Calculations on zinc-blende CdS (space group F-43m) with r2SCAN (remark: doubtful) yield a mean lattice thermal conductivity at 300 K of 15.84 W/(m K) and a mean lattice thermal conductivity at 300 K with a single isotope of each element of 16.73 W/(m K). In the lab, CdS (hexagonal, P63mc) shows a thermal conductivity of 15.9 W/(m K) (single crystal, 298 K).

Calculations on AgZn2BO4 (space group I-42m) with HSE06 yield a volume of 10.5 Å³ per atom.

Calculations on AlSb (space group P42/mnm) (uniaxially strained by -0.5% along [110]) with LC-ωPBE yield a theoretical band gap of 5.41 eV. In the lab, unstrained AlSb (F-43m) shows a band gap of 1.58 eV (indirect).

With r2SCAN, we obtain for ordered SrSe0.25S0.75 (space group Pm-3m) a formation energy of -2.43 eV per atom.